First-principles data

## surface reaction CH2CH(O)CHCH(ads) + O(ads) → CH2CH(O)CHC(ads) + OH(ads) on Ir(111)
rev-vdW-DF2 results
C-H distance in the transition state (breaking bond): 1.36 Å
H-O distance in the transition state (forming bond): 1.31 Å
magnitude of the transition state's imaginary frequency (rigid slab): 1589 cm-1
net Bader charge on the adsorbate in the transition state: -1.34 e
zero-point correction to the forward barrier: -0.14 eV